With r2SCAN meta-GGA, we obtain for tetragonal Ge2IrPuRh (space group I-4m2, #119) a total DOS at the Fermi energy calculated with SOC of 0.86 per eV per atom.